DFT results

Formula  Space group  Case  Method  Remark  Result
monoclinic Ga2O3  -  Sn-Be pair (Sn_Ga–Be_Ga), charge +1, spin 1/2, on the Ga site with 4 O at a mean 1.84 Å and the Ga site with 6 O at a mean 2.00 Å, about Cs symmetry, nucleus: Sn with 6 O at 2.02 to 2.09 Å, part of the defect, 3.58 Å from the atom with the most spin  PBEsol on HSE06 geometries  the isotropic part lacks core polarization  isotropic ¹¹⁹Sn hyperfine coupling a 4.35 MHz; axial ¹¹⁹Sn hyperfine coupling b (A∥ = a + 2b) -0.58 MHz
ordered Ga0.875Al0.125As  F-43m, cubic  interstitial W atom, ordered alloy, chemical potentials referenced to the elemental phases  DFT-HSE06  a lower state may be missing; a hybrid suits this metal reservoir poorly; not checked against measurements  formation energy with Fermi level in mid gap 4.75 eV; most stable charge with Fermi level in mid gap 1 e; formation energy with Fermi level at valence band top (charge +2) 3.56 eV; formation energy with Fermi level at valence band top (charge +1) 4.00 eV; formation energy with Fermi level at valence band top (charge 0) 4.92 eV
orthorhombic Pca2_1 ZrO2 with Y and Si on 12.5% and 6.25% of the cation sites and compensating V_O on 3.12% of the O sites  -  zero stress, single Zr26Y4Si2O62 SQS, single domain, axis 1 ∥ long axis, axis 3 ∥ P (fluorite reference)  DFT-PBEsol  not checked against measurements  piezoelectric constant e33 -0.61 C/m²; piezoelectric constant e31 0.61 C/m²; piezoelectric constant e32 -0.80 C/m²; piezoelectric constant e15 0.18 C/m²; piezoelectric constant e24 0.92 C/m²
wurtzite AlN  P63mc  Mg on Al's site next to a vacancy of N, charge -1, spin 1/2, about Cs symmetry, nucleus: Mg with 3 N at 2.03 to 2.07 Å, part of the defect, 3.0 Å from the atom with the most spin  PBEsol on HSE06 geometries  -  quadrupole coupling eQVzz/h of ²⁵Mg 10.0 MHz; net spin on the atom (in its Voronoi cell) 0.060 electrons
interstitial O near the interface of amorphous HfO2 on monolayer MoS2  -  0.1 Å into the monolayer MoS2 from interface 1, bonded to 1 S at charge 0, bonded to 1 H + 1 Hf at charge -2  HSE06+D3(BJ)  one site in one model; a metastable level; the defect moves or rebonds away from this site; this method missed its lab check  transition level above valence band of monolayer MoS2 (-1/-2) 1.20 eV; transition level below conduction band of monolayer MoS2 (-1/-2) 0.92 eV; transition level above valence band of amorphous HfO2 (-1/-2) 2.01 eV; transition level below conduction band of amorphous HfO2 (-1/-2) 3.54 eV
Si on a Hf site at the (110) twin boundary of monoclinic HfO2  -  q = 0, areal solute density of 1 per 1.15 nm²  DFT-HSE06  not checked against measurements; the cut leaves faces that lie above the crystal's plain ones  Rice-Wang change in the work of separation per solute atom (negative if embrittling) (solute at its most stable site on either fracture surface) -0.96 eV
ordered In0.125Al0.875N  Cm, monoclinic  substitutional Li impurity at the Al site, chemically ordered alloy, 2a site, 4 N neighbors, mean bond length 1.91 Å, elemental reservoirs  r2SCAN with HSE06 band edges  a lower state may be missing; not checked against measurements  formation energy with Fermi level in mid gap 4.30 eV; most stable charge with Fermi level in mid gap -2 e
theta-Al2O3  -  H-F pair (H_i–F_O), charge -1, spin 1/2, on the O site with 3 Al at a mean 1.83 Å, about C1 symmetry, nucleus: Al with 4 O at 1.78 to 1.83 Å, 2.61 Å from the atom with the most spin  r2SCAN on HSE06 geometries  this charge is never the stable one; the isotropic part lacks core polarization  isotropic ²⁷Al hyperfine coupling a 185 MHz; axial ²⁷Al hyperfine coupling b (A∥ = a + 2b) 14.8 MHz
a single Y adatom on Au(100)  -  -  r2SCAN+rVV10  this method missed its lab check on barriers; the adatom is metastable, as it's lower once it enters or rearranges the surface  hopping diffusion barrier in the easiest direction 0.763 eV; barrier for exchange with a surface atom 0.088 eV
initially clean Ir(111) after adsorption of 11.8 H atoms per nm²  -  reaction H(g) → H(surface), 0.76 nm² supercell  RPBE//r2SCAN+rVV10  r2SCAN+rVV10 missed its lab check  mean reaction energy (from zero up to this coverage) -2.60 eV
polar orthorhombic (Pca21) HfO2 with Ce on 12.5% of the cation sites  -  (111) film at 0% biaxial strain, one quasi-random Hf28Ce4O64 cell, uniform polarization reversal with the polar and spacer layers swapping roles  DFT-PBEsol  not checked against measurements  energy of the reversed state relative to the start, with the dopants left in place 5.6 meV per formula unit; spontaneous polarization (half the charge switched along c) 48.5 μC/cm²
TiN(111) with a full NH adlayer extending the nitrogen sublattice  -  Cl atom (bonded to B; accepting 2 H bonds from N; one of 3 alike) of intact adsorbed BCl3, 1.08 nm⁻² coverage  r2SCAN ΔSCF on r2SCAN+rVV10 geometries  its lab check passed, but had no case like this; an idealized termination  core-level Cl 2p3/2 binding energy (from the Fermi level, calibrated to one measured line) 199.11 eV
diamond-cubic Ge  -  Sb-B pair (Sb_Ge–B_Ge), at the measured lattice, charge 0, C3v symmetry, atom: the defect's B, with 3 Ge and 1 Sb as neighbours  DFT-r2SCAN  -  single-atom (Einstein) wavenumber (stiffest axis, with all other atoms held) 531 cm-1; single-atom (Einstein) wavenumber (middle axis, with all other atoms held) 531 cm-1; single-atom (Einstein) wavenumber (softest axis, with all other atoms held) 484 cm-1
a free-standing (-111) film of 6 cation layers cut from monoclinic (P21/c) ZrO2  -  2×1 cell, bare, doped with 2 Y for Zr and 1 O vacancy per 89 Å² cell, dopants in the middle layers  PBEsol on r2SCAN+rVV10 geometries  not checked against measurements  solution energy (taking up bixbyite Y2O3 and giving off monoclinic ZrO2) 0.662 eV per Y; magnitude of the change on doping in the vacuum-level step 0.12 eV
wz-Al0.75Sc0.25N with Zr and compensating vacancies on 6.25% and 2.08% of the cation lattice sites, respectively  -  (0001) film, ε_xx = ε_yy = +3%, single SQS cell (Al32Sc12Zr3N48)  r2SCAN+rVV10  -  mean internal parameter u 0.4234; mean in-plane stress (positive if tensile) 7.7 GPa
α-cristobalite SiO2(101) slab bearing 4.9 single silanols (≡Si-OH) per square nanometer of surface  -  band of the Si-O stretch of OH bonded to Hf and Si (one mode per cell) at the reacting site after the step O-Hf(OMe)3* → O-HfH(OMe)2* + H2C=O (earlier: Hf(OMe)4 monomer binds at O-H and loses OMe as MeOH), 1.6 nm² surface cell  DFT-PBEsol  such values missed their lab check in r2SCAN+rVV10; another conformer than in r2SCAN+rVV10; the product may have lower forms  harmonic wavenumber 805 cm-1